Calculated properties

optB88-vdW//rev-vdW-DF2 run on NH3 adsorbed on the Mo(321) surface precovered with 10.8 × 10^14 F atoms/cm², surface cell area 1.11 nm² (remark: the same calculation in rev-vdW-DF2 missed its lab check on clean surfaces) finished: surface binding energy of the adsorbate, Eb (negative if bound) = -0.85 eV, ΔΔE_ads vs. clean surface (positive = weaker binding) = 0.34 eV
RPBE//rev-vdW-DF2 run on CH3(ads) on Ru(0001) at a preadsorbed 1,5-COD coverage of 1.3 nm⁻², 1.59 nm² cell, cod: 1,5-cyclooctadiene (remark: the same calculation in rev-vdW-DF2 missed its lab check on clean surfaces) finished: surface binding energy of the adsorbate, Eb (negative if bound) = -1.53 eV
r²SCAN+rVV10//rev-vdW-DF2 run on HI on Al-terminated NiAl(100) (remark: the same calculation in rev-vdW-DF2 missed its lab check; some starts fell apart, so it may be short-lived) finished: surface binding energy of the adsorbate, Eb (negative if bound) = -0.29 eV